Simulation summary

Formula	Space group	System	Theory	Remark	Result
MgCoAs (magnesium cobalt arsenide)	Pnma	magnesium-site indium, substituted fraction x = 1/8	N12	-	near-Fermi-level density of states (DOS, window half-width ≈ 0.4 eV) 0.620 states/eV per atom; spin polarisation in the vicinity of the Fermi level -0.07 %; M_tot per cell 2.509 Bohr magnetons; largest atomic spin magnetic moment 0.340 Bohr magnetons
La₃SnO₃ (lanthanum tin oxide)	P-1	oxygen-site sulfur (site 3 of 3), substituted fraction x = 1/12	r2SCAN	doubtful	near-Fermi-level density of states (DOS, window half-width ≈ 0.4 eV) 0.213 states/eV per atom
Ti2B3	C2/c	-	PBEsol	-	near-Fermi-level density of states (DOS, window half-width ≈ 0.4 eV) 0.352 states/eV per atom
La-Au-Ag-Al compound La₂Au₃AgAl₄	P-4m2	neutral missing lanthanum atom, 30-atom simulation cell	SOGGA	-	near-Fermi-level density of states (DOS, window half-width ≈ 0.4 eV) 0.544 states/eV per atom